Crystal  Case  Theory  Remark  Shortest F(adsorbate)-Mo(surface) bond length [Å]
MoF6 adsorbed on bare Mo(110)  coverage 0.89 per nm², intact  rev-vdW-DF2  at best metastable, as a reacted form is lower in r2SCAN+rVV10  2.05